Computed values

| Crystal | Symmetry | System | Theory | Remark | Result | experimental value |
|---|---|---|---|---|---|---|
| rock-salt BaS | Fm-3m | +0.5% biaxial strain in the (001) plane | WC | doubtful | m_e* 0.40 m_0 | - |
| Co4B3 | C2/c | - | r2SCAN | - | average volume per atom 8.1 Å³/atom | - |
| ordered Mg0.5Cd0.25Zn0.25Se | R-3m | - | r²SCAN0 | - | computed energy gap 2.41 eV | - |
| zinc-blende chromium antimonide | F-43m | - | PBEsol | - | magnetic moment 1.50 Bohr magnetons per atom | - |
| beta-AgI | P63mc | - | HSE06@PBE | - | computed energy gap 2.45 eV | band gap = 2.8 eV (wurtzite, 300 K) |
| ordered GaTe0.5Se0.5 | R3m | - | PBE+D3(BJ) | - | average volume per atom 27.1 Å³/atom | - |
| FePd2Pt | Pmmm | - | EAM (force field) | - | average volume per atom 13.8 Å³/atom | - |
| SrZrO2Br2 | P4mm | - | PBE+D3(BJ) | - | formation energy from the elements -2.71 eV per atom | - |
| Sr2AlBiO6 | Fm-3m | - | HSE06 | - | computed minimum vertical band gap 1.336 eV | - |
| Ag2CuSn | Pmm2 | (001) biaxial strain, ε = -1.6% | PBEsol | - | distance from Sn to its farthest first-shell neighbor 3.025 Å; (001) out-of-plane strain 2.361 % | - |
| NaBaZrBiO6 | F-43m | (001) biaxial strain, ε = -2.4% | PET-MAD-S 1.6+D3(BJ) (machine-learned potential) | - | average volume per atom 13.8 Å³/atom | - |
| NiMn | R-3m | - | AM05 | doubtful: it includes the strain energy of another functional's geometry | formation energy from the elements 0.09 eV per atom | - |